Calculations on a free-standing (010) film of 6 cation layers cut from monoclinic (P21/c) Hf0.5Zr0.5O2 (Hf and Zr in alternate planes, at +3% biaxial strain, bare) with one-shot HSE06 on r2SCAN+rVV10 orbitals and geometries (remark: not checked against measurements; the k-mesh can miss a band edge) yield an ionization energy of the surface with the higher vacuum level of 8.67 eV, an IP (surface with the lower vacuum level) of 8.60 eV, an electron affinity χ on the side with the higher vacuum level of 3.42 eV, a χ (surface with lower E_vac) of 3.35 eV and a calculated bandgap (counting any surface states) of 5.2 eV.
With HSE06 on r2SCAN+rVV10 geometries, we obtain for a t-ZrO2 (001) slab in vacuum (P42/nmc, 6 cation layers) (Miller indices referred to a 3.6 × 3.6 × 5.2 Å cell, 1 H2O adsorbed per 26 Å² surface cell on each side) (remark: not checked against measurements; the film left that phase as it relaxed, and what it became depends on the search; sensitive to the arrangement of H; the k-mesh can miss a band edge) an ionization energy averaged over both surfaces of 7.89 eV, a χ (mean of both faces) of 2.32 eV and a calculated bandgap (counting any surface states) of 5.6 eV.
Calculations on a slab model of the monoclinic HfO2 (001) surface (P21/c, free-standing, 6 cation layers) (H2O uptake: 1 per 26 Å² per face) with one-shot HSE06 on r2SCAN+rVV10 orbitals and geometries (remark: this method missed its lab check; sensitive to the arrangement of H; the k-mesh can miss a band edge) yield an IE from the bulk valence band edge (two-face mean) of 7.85 eV.